Relaxed structures from a DFT study of Mo on In's site in In3AlAs4 (P-43m)

They can include metastable forms and reference structures, such as a clean host or a free molecule. Learned potentials proposed many of the starting structures, and made any amorphous part.

A periodic cell (Al6As24In17Mo, charge -1, net moment 4 μB), relaxed in DD-RSH-CAM:
48
Lattice="-5.9727 -5.9727 5.9727 -5.9727 5.9727 5.9727 -5.9727 0 -11.9455" pbc="T T T"
In -8.866 0.007 -8.914
As -7.255 1.392 -7.369
In -8.86 2.943 -5.987
In -9.038 -3.029 -5.941
Al -5.998 -0.071 -5.897
As -10.642 -4.577 -4.554
As -13.207 -1.413 -4.553
As -10.483 1.448 -4.554
As -13.351 4.524 -4.558
As -7.457 -1.485 -4.487
As -4.545 1.409 -4.527
Mo -11.94 -3.004 -2.975
In -14.84 -0.043 -3.015
In -2.975 -0.001 -2.977
In -11.933 2.974 -2.976
In -5.962 2.982 -2.968
In -5.992 -2.993 -2.934
In -9.029 -0.043 -2.939
As -16.413 -1.483 -1.464
As -10.664 -1.413 -1.403
As -4.537 -1.425 -1.408
As -13.385 1.448 -1.399
As -7.395 1.399 -1.428
As -10.518 4.527 -1.394
In -9.031 -2.955 -0.031
Al -5.95 0.01 0.027
In -8.939 2.971 0.002
Al -11.947 0.049 0.054
As -7.404 -1.44 1.421
As -4.471 1.415 1.437
As -7.387 4.545 1.427
As -13.364 -1.412 1.465
As -10.509 1.462 1.478
In -5.958 -2.99 2.987
In -15.003 0.009 2.96
In -8.948 -0.007 2.996
In -5.929 2.98 2.951
As -7.375 -4.563 4.545
As -4.534 -1.41 4.531
As -7.386 1.463 4.512
As -10.494 -1.437 4.572
As -13.423 1.416 4.556
Al -5.951 0.052 5.941
Al -5.927 5.902 5.92
In -8.866 -2.956 6.018
Al -11.948 0.011 5.968
In -8.958 2.972 5.986
As -10.5 1.4 7.419

A periodic cell (Al6As24In17Mo, charge -3, net moment 4 μB), relaxed in DD-RSH-CAM:
48
Lattice="-5.9727 -5.9727 5.9727 -5.9727 5.9727 5.9727 -5.9727 0 -11.9455" pbc="T T T"
In -8.875 0.021 -8.91
As -10.483 -1.428 -7.4
As -7.258 1.415 -7.422
In -8.877 2.893 -6.036
Al -11.89 5.918 -6.022
In -9.023 -3.083 -5.935
Al -6.006 -0.055 -5.934
As -13.272 -1.42 -4.579
As -10.488 1.418 -4.56
As -13.35 4.534 -4.56
As -10.649 -4.548 -4.532
As -7.449 -1.486 -4.517
As -4.536 1.398 -4.549
In -6.009 -2.996 -2.95
Mo -11.945 -2.944 -2.99
In -2.981 -0.035 -2.996
In -11.933 2.947 -2.997
In -8.999 -0.041 -2.937
As -16.419 -1.478 -1.475
As -10.596 -1.422 -1.414
As -4.561 -1.425 -1.418
As -13.375 1.419 -1.427
As -7.378 1.442 -1.44
As -10.522 4.54 -1.428
In -9.014 -2.946 -0.043
Al -11.926 0.025 0.023
Al -5.964 0.012 0.014
In -8.959 2.993 -0.012
As -13.387 -1.428 1.406
As -7.389 -1.443 1.421
As -4.469 1.407 1.411
As -7.375 4.542 1.409
As -10.51 1.454 1.469
In -11.935 -2.964 2.947
In -14.995 0.021 2.913
In -5.914 2.978 2.935
In -5.958 -2.972 3.007
In -8.951 -0.027 2.985
As -7.384 -4.585 4.528
As -13.428 1.403 4.543
As -7.381 1.457 4.49
As -10.516 -1.441 4.55
Al -11.947 0.009 5.948
Al -5.964 0.029 5.933
In -8.874 -2.954 5.99
In -8.939 2.994 5.959
As -10.52 1.441 7.39
In -8.894 -0.031 8.888

A periodic cell (Al6As24In17Mo, charge -2, net moment 3 μB), relaxed in DD-RSH-CAM:
48
Lattice="-5.9727 -5.9727 5.9727 -5.9727 5.9727 5.9727 -5.9727 0 -11.9455" pbc="T T T"
In -8.852 0.015 -8.895
As -7.234 1.427 -7.39
Al -11.924 0.03 -5.991
In -8.854 2.938 -5.994
Al -11.88 5.903 -6.029
In -9.048 -3.044 -5.94
Al -6.021 -0.063 -5.899
As -10.486 1.444 -4.552
As -13.346 4.532 -4.557
As -10.681 -4.538 -4.54
As -13.134 -1.477 -4.506
As -7.48 -1.472 -4.486
As -4.547 1.41 -4.532
In -14.802 -0.051 -3.061
Mo -11.921 -3.022 -2.967
In -2.978 0 -2.98
In -11.935 2.968 -2.975
In -6.023 -2.996 -2.937
In -9.053 -0.042 -2.908
As -16.39 -1.467 -1.474
As -10.713 -1.444 -1.439
As -4.549 -1.43 -1.415
As -13.379 1.437 -1.402
As -7.395 1.415 -1.422
As -10.527 4.54 -1.397
In -9.052 -2.938 -0.05
Al -11.942 0.038 0.05
Al -5.955 0.013 0.027
In -8.95 2.982 0.005
As -7.416 -1.44 1.416
As -4.463 1.406 1.427
As -7.379 4.537 1.436
As -13.364 -1.417 1.469
As -10.511 1.465 1.485
In -15.024 0.023 2.932
In -11.925 -2.985 3.008
In -5.968 -2.989 2.985
In -8.949 -0.001 2.999
In -5.904 2.973 2.959
As -7.377 -4.57 4.546
As -4.534 -1.416 4.527
As -7.383 1.458 4.517
As -10.484 -1.437 4.583
As -13.433 1.403 4.564
In -8.837 -2.941 6.036
Al -11.948 0.013 5.97
In -8.954 2.979 5.983
As -10.502 1.412 7.414

A periodic cell (Al6As24In17Mo, charge -2, net moment 5 μB), relaxed in DD-RSH-CAM:
48
Lattice="-5.9727 -5.9727 5.9727 -5.9727 5.9727 5.9727 -5.9727 0 -11.9455" pbc="T T T"
In -8.883 0.007 -8.903
As -10.496 -1.432 -7.39
As -7.286 1.409 -7.405
In -8.875 2.921 -6.01
In -9.021 -3.053 -5.92
Al -6.023 -0.049 -5.924
As -13.26 -1.433 -4.553
As -10.612 -4.563 -4.524
As -7.452 -1.473 -4.489
As -10.487 1.43 -4.543
As -4.547 1.403 -4.535
As -13.35 4.535 -4.549
Mo -11.928 -2.979 -2.972
In -14.846 -0.043 -3.036
In -2.978 -0.005 -2.978
In -11.934 2.962 -2.978
In -6.009 -2.991 -2.927
In -9.02 -0.043 -2.922
As -16.417 -1.469 -1.466
As -10.605 -1.425 -1.396
As -4.54 -1.43 -1.403
As -13.378 1.431 -1.412
As -7.388 1.423 -1.425
As -10.522 4.537 -1.404
In -9.019 -2.947 -0.017
Al -17.85 -0.052 -0.03
Al -11.933 0.025 0.038
Al -5.958 0.013 0.026
In -8.956 2.974 0.005
As -13.373 -1.433 1.439
As -7.395 -1.436 1.439
As -4.471 1.413 1.423
As -7.387 4.541 1.425
As -10.522 1.462 1.486
In -14.989 0.007 2.947
In -5.915 2.982 2.946
In -11.936 -2.982 2.988
In -5.958 -2.984 3.004
In -8.947 0.004 2.998
As -7.371 1.462 4.51
As -7.377 -4.571 4.552
As -10.504 -1.433 4.557
As -13.426 1.411 4.567
In -8.876 -2.946 6.005
Al -11.943 0.013 5.97
Al -5.964 0.023 5.96
In -8.943 2.974 5.985
As -10.508 1.421 7.416

A periodic cell (Al6As24In17Mo, net moment 1 μB), relaxed in DD-RSH-CAM:
48
Lattice="-5.9727 -5.9727 5.9727 -5.9727 5.9727 5.9727 -5.9727 0 -11.9455" pbc="T T T"
In -8.933 0.013 -8.953
As -7.317 1.504 -7.484
In -8.982 -2.983 -5.956
Al -11.936 -0.01 -5.953
Al -5.962 0.023 -5.994
In -8.933 2.992 -5.99
Al -11.952 -5.945 -5.948
As -7.396 -1.413 -4.566
As -10.497 1.437 -4.554
As -10.607 -4.458 -4.452
As -13.282 -1.506 -4.461
As -4.539 1.437 -4.541
Mo -11.951 -2.98 -2.979
In -14.909 -0.026 -2.983
In -8.975 -0.027 -2.991
In -2.983 0.001 -2.987
In -11.942 2.989 -2.986
As -10.607 -1.505 -1.512
As -16.492 -1.408 -1.404
As -4.545 -1.432 -1.433
As -13.388 1.439 -1.417
As -7.41 1.414 -1.439
As -10.508 4.542 -1.423
In -8.976 -2.996 -0.037
Al -11.951 -0.01 -0.019
Al -5.974 0 -0.004
In -8.951 2.978 0.001
As -13.374 -1.414 1.435
As -7.415 -1.437 1.407
As -10.515 1.413 1.418
As -4.547 1.422 1.437
As -7.394 4.538 1.435
In -11.944 -2.982 2.994
In -5.967 -2.983 2.976
In -14.957 0.019 2.978
In -8.956 -0.01 2.986
In -11.947 2.988 2.966
In -5.962 2.989 3.006
As -7.4 -4.535 4.54
As -4.541 -1.416 4.541
As -13.365 1.422 4.534
As -10.5 -1.434 4.565
As -7.395 1.414 4.553
In -8.938 -2.994 6.005
Al -11.942 0 5.978
In -8.961 2.977 5.969
As -10.502 1.414 7.41
As -7.404 4.539 7.396

A periodic cell (Al6As24In17Mo, net moment 3 μB), relaxed in DD-RSH-CAM with forces of up to 0.12 eV/Å left:
48
Lattice="-5.9727 -5.9727 5.9727 -5.9727 5.9727 5.9727 -5.9727 0 -11.9455" pbc="T T T"
In -8.88 0.065 -8.959
As -7.308 1.548 -7.412
As -10.494 4.511 -7.418
In -8.968 -2.986 -6.016
Al -11.924 -0.023 -5.973
Al -5.98 0.029 -5.955
In -8.95 2.983 -5.94
As -10.61 -4.503 -4.618
As -7.43 -1.425 -4.556
As -13.357 4.553 -4.559
As -13.25 -1.542 -4.51
As -10.519 1.415 -4.534
As -4.548 1.437 -4.518
Mo -11.853 -3.011 -2.984
In -5.982 -2.965 -2.983
In -14.866 -0.068 -3
In -9.026 -0.066 -2.961
In -2.986 -0.011 -2.994
In -11.942 2.993 -2.987
In -5.998 2.988 -2.968
As -10.653 -1.463 -1.373
As -4.54 -1.428 -1.419
As -13.367 1.422 -1.434
As -7.43 1.392 -1.438
As -10.535 4.565 -1.417
In -8.98 -2.98 0.006
Al -5.971 0.002 0.003
In -8.957 2.99 -0.016
Al -11.972 0.032 0.061
As -7.399 -1.428 1.429
As -4.528 1.427 1.421
As -10.509 1.455 1.447
As -7.393 4.534 1.423
As -13.409 -1.397 1.474
In -5.939 -2.983 2.969
In -8.959 -0.004 2.992
In -15.007 0.059 2.975
In -5.966 2.966 2.983
As -7.397 -4.538 4.506
As -4.506 -1.388 4.503
As -13.394 1.443 4.538
As -10.516 -1.431 4.555
As -7.396 1.414 4.563
Al -5.977 5.953 5.905
In -8.933 -2.992 5.971
Al -11.953 0.008 5.967
In -8.96 2.979 5.985
As -10.486 1.388 7.412
